DFT results

α-quartz silica, defect pair of a N dopant on an O site and a Mg dopant on a Si site (N(O)–Mg(Si)), charge -1, spin 1, about C1 symmetry by PBEsol on HSE06 geometries -> total magnesium spin population 0.00 electrons, total nitrogen spin population 1.69 electrons, total oxygen spin population 0.27 electrons, total silicon spin population 0.03 electrons
rock-salt magnesium oxide, N dopant on an O site (N(O)), charge +2, spin 1/2, about C2v symmetry by DD-PBE0 on HSE06 geometries (remark: this charge is never the stable one) -> total magnesium spin population 0.04 electrons, total nitrogen spin population 0.75 electrons, total oxygen spin population 0.21 electrons